With MACE-MPA-0 (machine-learned potential), we obtain for the hafnium zirconium oxide HfZr₂O [No. 15] a VRH shear modulus G of 57.69 GPa, a VRH-averaged elastic modulus E of 153.1 GPa, a highest Gamma-point phonon wavenumber of the calculated cell of 406.7 cm-1, a mixing enthalpy with respect to R3̄c Zr₃O and R3̄c Hf₃O of 9.827 meV atom⁻¹, a Poisson's ratio (Voigt–Reuss–Hill average) of 0.327 and a longitudinal sound speed in the polycrystalline material of 5.077 km s⁻¹.
Calculations on As substituting for P in NaAlPO4F [C2/c] (1 in 4) with MS1 (remark: doubtful: it includes the strain energy of another functional's geometry) yield a substitution energy of 4.04 eV.
With LDA, we obtain for the (100) surface plane of copper nickel oxide CuNiO₂ [No. 12] (film 12.1 angstroms in thickness) a net spin moment of 0.26 μB/atom.
Calculations on the (001) surface plane of ReO3-type CaZrF₆ (film 12.8 angstroms in thickness) with N12 yield a calculated minimum vertical band gap of 6.630 eV.
Calculations on the (112̄0) surface plane of Co-Ag-Cu compound CoAg₃Cu₂ [No. 156] (film 5.4 angstroms in thickness) with BEEF-vdW yield a near-Fermi-level density of states (DOS, window half-width ≈ 0.2 eV) of 0.524 states/eV per atom and a largest single-site spin moment (m_max) of 1.842 μ_B.
Calculations on the lanthanum rhodium germanide La₂Rh₃Ge [No. 194] with PBEsol yield a near-Fermi-level density of states (DOS, window half-width ≈ 0.4 eV) of 0.669 states/eV per atom.
With HSE12s, we obtain for the (100) surface plane of Hf-In compound Hf₅In₂ [No. 12] (film 12.6 angstroms in thickness) a calculated electronic band gap of 0.00 eV.
With PBEsol, we obtain for the (101) surface plane of iron indium sulfide FeIn₂S₄ [No. 121] (film 4.9 angstroms in thickness) an average nearest-neighbor distance of 2.329 angstrom, a distance between the top and bottom atomic planes of the slab of 3.459 angstrom and a closest atom–atom distance of 2.284 angstrom.
Calculations on the (0001) surface of hcp Ba [P63/mmc] (10.7 Å film) with r2SCAN yield a near-Fermi-level density of states (DOS, window half-width ≈ 0.2 eV) of 2.126 states/eV per atom.
Calculations on neutral V_{Fr} in francium manganese bromide FrMnBr₃ [No. 194] (supercell of 30 atoms) with r2SCAN (remark: not the ground state) yield a total spin moment per cell of 29 μ_B and a largest single-site spin moment (m_max) of 4.498 μ_B.
Calculations on the (101̄1) surface plane of Ir-Zn compound Ir₃Zn₂ [No. 166] (film 7.1 angstroms in thickness) with r2SCAN yield a near-Fermi-level density of states (DOS, window half-width ≈ 0.2 eV) of 0.857 states/eV per atom.
With r2SCAN, we obtain for Li12 Nb4 O13 P1 [No. 1] an a of 6.257 angstrom, a unit-cell parameter b of 6.621 angstrom and a c-axis length of 8.408 angstrom.
With PET-OMat-S (machine-learned potential), we obtain for the tantalum niobium tungsten carbide Ta₂NbWC₂ [No. 156] an atomic volume of 13.7 Å³ per atom.
Calculations on neutral Cu_{Si} in strontium copper gallium silicide SrCuGaSi₂ [No. 119] (supercell size: 25 atoms, reference: pure elements) with AM05 (remark: doubtful: it includes the strain energy of another functional's geometry) yield an E_form of 0.14 eV.
Calculations on the (0001) surface plane of Ta-Rh compound TaRh₃ [No. 194] (film 4.4 angstroms in thickness) with HISS (remark: doubtful: it includes the strain energy of another functional's geometry) yield a surface energy of 2.50 J m-2.
Calculations on neutral Liᵢ in cesium sodium lead bromide CsNaPb₂Br₆ [No. 146] (supercell of 30 atoms) with PBEsol yield a total spin moment per cell of 1 μ_B and a largest single-site spin moment (m_max) of 0.346 μ_B.
With rVV10, we obtain for a nanosheet of Bi1 Si1 Te3 [No. 148] (2-layer-thick film) a cleaving energy of 0.37 J m-2.
With optB88-vdW, we obtain for the (010) surface of SrLaIr2Ge4 [Amm2] (4.4 Å film) a work function φ of 2.73 eV.
With mBEEF, we obtain for neutral V_{Te} (site 2 of 2) in lead mercury telluride Pb₅HgTe₆ [No. 12] (supercell size: 36 atoms, reference: pure elements) (remark: doubtful: it includes the strain energy of another functional's geometry) an E_form of 0.95 eV.
Calculations on the cesium rubidium bismuth oxide CsRbBi₂O₅ [No. 1] with PBEsol (remark: doubtful: the cell and its end members may not have kept one structure) yield a mixing enthalpy with respect to P1 Cs₂Bi₂O₅ and P1 Rb₂Bi₂O₅ of 6.572 meV atom⁻¹.
With HSE03, we obtain for the (112̄0) surface plane of ordered Cd₀.₅Hg₀.₅Te [No. 156] (film 6.9 angstroms in thickness) a calculated minimum vertical band gap of 1.927 eV.
With PBEsol, we obtain for the (100) surface of Fe2Co3Ni2 [C2/m] (3.8 Å film) a surface energy of 2.93 J m-2.
Calculations on Ti substituting for Sc in Y4ScAs5 [I4/m] (1 in 4) with HSE06 yield a near-Fermi-level density of states (DOS, window half-width ≈ 0.4 eV) of 0.108 states/eV per atom.
Calculations on neutral Hᵢ in hafnium niobium nitride Hf₄NbN₄ [No. 87] (supercell of 36 atoms) with LDA yield a near-Fermi-level density of states (DOS, window half-width ≈ 0.4 eV) of 0.307 states/eV per atom.
Calculations on the strontium tantalum oxide Sr₆TaO₈ [No. 225] with TASK yield a near-Fermi-level density of states (DOS, window half-width ≈ 0.4 eV) of 0.197 states/eV per atom.
With PBEsol, we obtain for the La-Ce-Ni-Bi compound LaCe₃Ni₄Bi₄ [No. 215] an atomic volume of 23.2 Å³ per atom.
With TM, we obtain for the (100) surface plane of As2 Ga4 In1 Sb3 [No. 119] (film 8.5 angstroms in thickness) (remark: doubtful: it includes the strain energy of another functional's geometry) a surface energy of 0.55 J m-2.
With PET-OMat-S (machine-learned potential), we obtain for the platinum cobalt nickel silicide PtCoNi₂Si₂ [No. 99] a K0 of 201 GPa.
Calculations on Cl2 Mo1 O2 [No. 9] with TASK yield a calculated electronic band gap of 2.67 eV.
With HSE12, we obtain for the (100) surface of Ag4Al5 [P-1] (12.1 Å film) (remark: doubtful) a near-Fermi-level density of states (DOS, window half-width ≈ 0.2 eV) of 0.292 states/eV per atom.
With EAM (force field), we obtain for the (11-20) surface of Co2Ag2Cu [R3m] (6.6 Å film) a surface energy of 1.37 J m-2.
Calculations on neutral Vac_{Pd} (site 5 of 5) in V-Cr-Pd compound VCrPd₁₄ [No. 123] (supercell of 32 atoms) with r2SCAN yield an average outward relaxation of the first-neighbor shell around the defect of -0.049 angstrom and a maximum atomic displacement in the host lattice of 0.108 angstrom.